Computed values

formula & theory & remark & log10 of the desorption rate constant in s⁻¹ at 200 °C & log10 of the desorption rate constant in s⁻¹ at 300 °C & log10 of the desorption rate constant in s⁻¹ at 400 °C \\
\hline
AlF$_{3}$/Mo(110) adsorption system & detailed balance with unit sticking on r2SCAN+rVV10//rev-vdW-DF2 & the same calculation in rev-vdW-DF2 missed its lab check on binding energies & -7.3 & -3.2 & -0.4 \\